Calculated properties

When a neutral Co-on-C antisite in La2CoCuC (space group P4/mmm) (30-atom cell, from the pure elements) is calculated with DFT-HSE06 (remark: doubtful: it includes the strain energy of another functional's geometry), the ΔE_f is 3.18 eV.
We ran DFT-HSE06 on a neutral Ge vacancy (4-fold site) in tetragonal MgLa2Ni4Ge3 (space group P-4m2) (30-atom simulation cell, with respect to the elemental phases) (remark: doubtful: it includes the strain energy of another functional's geometry) and found that its ΔE_f is 3.10 eV.
When a neutral U vacancy in UPS (space group P4/nmm) (24-atom cell, from the pure elements) is calculated with SevenNet-l3i5 (machine-learned potential), the ΔE_f is 2.46 eV.
We ran SevenNet-l3i5 (machine-learned potential) on a neutral H interstitial in CsGeO6I (space group P312) (27-atom cell, from the pure elements) and found that its ΔE_f is -0.61 eV.
When a neutral Cu-on-Ru antisite defect in rhombohedral Sc4RuCu2Zn (space group R-3m) (32-atom simulation cell, with respect to the elemental phases) is calculated with DFT (LDA) (remark: doubtful: it includes the strain energy of another functional's geometry), the ΔE_f is 0.94 eV.
We ran DFT (LDA) on a neutral Te-on-Hf antisite defect in trigonal HfZrCTe (space group P-3m1) (32-atom simulation cell, with respect to the elemental phases) (remark: doubtful: it includes the strain energy of another functional's geometry) and found that its ΔE_f is 5.34 eV.
We ran DFT-HSE06 on a neutral Ir-on-Ti antisite defect (site 1 of 2) in tetragonal Ti5TaIr2 (space group P-4m2) (32-atom simulation cell, with respect to the elemental phases) (remark: doubtful: it includes the strain energy of another functional's geometry) and found that its ΔE_f is -1.32 eV.
We ran DFT-HSE06 on a neutral As vacancy (site 4 of 4) in In4Al3As4Sb3 (space group Imm2) (28-atom cell, from the pure elements) (remark: doubtful: it includes the strain energy of another functional's geometry) and found that its ΔE_f is 3.07 eV.
We ran DFT-PBEsol on a neutral Pt vacancy (site 5 of 5) in tetragonal ScPt12Sn3 (space group P4/mmm) (32-atom simulation cell, with respect to the elemental phases) and found that its ΔE_f is 0.72 eV.
When a neutral Pt vacancy (9-fold site) in orthorhombic Pt3Sn2 (space group Cmcm) (Pt-rich environment, 30 atoms per supercell) is calculated with r2SCAN+D3(BJ)-ATM, the ΔE_f is 1.03 eV.
When a neutral O vacancy in La4Sn2O (space group P21/m) (28-atom cell, from the pure elements) is calculated with DFT-PBEsol, the ΔE_f is 5.87 eV.
When a neutral Ir vacancy in tetragonal MgIr4NiGa2 (space group P4/mmm) (32-atom simulation cell, with respect to the elemental phases) is calculated with DFT-PBEsol, the ΔE_f is 0.72 eV.
When a neutral W-on-Ta antisite defect in orthorhombic TaW5Mo2 (space group Pbam) (32-atom simulation cell, with respect to the elemental phases) is calculated with DFT-r2SCAN, the ΔE_f is 0.47 eV.
We ran DFT-HSE06 on a neutral Se interstitial in AgHg2InSe4 (space group I-42m) (32-atom cell, from the pure elements) (remark: doubtful: it includes the strain energy of another functional's geometry) and found that its ΔE_f is 1.52 eV.
We ran r2SCAN+rVV10 on a neutral W vacancy in orthorhombic WCrB (space group Pnma) (24-atom simulation cell, with respect to the elemental phases) and found that its ΔE_f is 3.40 eV.
When a neutral Ni-on-Pt antisite in V6PtNi (space group Pm-3) (32-atom cell, from the pure elements) is calculated with DFT-PBEsol, the ΔE_f is 1.17 eV.
When a neutral Ag-on-Al antisite defect (site 1 of 2) in tetragonal TiAgAl2 (space group I-4m2) (36-atom simulation cell, with respect to the elemental phases) is calculated with DFT-r2SCAN, the ΔE_f is 1.08 eV.
We ran DFT-r2SCAN on a neutral Ta vacancy in TaWCN (space group P-6m2) (32-atom cell, from the pure elements) and found that its ΔE_f is 3.85 eV.
We ran r2SCAN+SOC on a neutral La vacancy (next to 4 La and 12 Pd) in monoclinic La3Pd8Cu (space group Cm) (36-atom simulation cell, with respect to the elemental phases) (remark: doubtful: it includes the strain energy of another functional's geometry) and found that its ΔE_f is 2.57 eV.
When a neutral Te interstitial in monoclinic HgZn4S3Te2 (space group Cm) (30-atom simulation cell, with respect to the elemental phases) is calculated with DFT (LDA) (remark: doubtful: it includes the strain energy of another functional's geometry), the ΔE_f is 2.35 eV.
We ran r2SCAN+D3(BJ) on a neutral In-on-Na antisite defect (site 1 of 2) in rhombohedral Na2InBiI6 (space group R3) (40-atom simulation cell, with respect to the elemental phases) and found that its ΔE_f is 2.19 eV.
When a neutral Zn vacancy (site 2 of 5) in monoclinic MgCd2Zn5O8 (space group Pm) (32-atom simulation cell, with respect to the elemental phases) is calculated with optPBE-vdW (remark: doubtful: it includes the strain energy of another functional's geometry), the ΔE_f is 5.30 eV.
When a neutral Co-on-Cr antisite defect in tetragonal V2CrCo (space group P4/mmm) (32-atom simulation cell, with respect to the elemental phases) is calculated with DFT-PBEsol, the ΔE_f is 0.11 eV.
When a neutral H interstitial in monoclinic Ga4Al3P3As4 (space group Cm) (28-atom simulation cell, with respect to the elemental phases) is calculated with DFT-HSE06, the ΔE_f is 1.99 eV.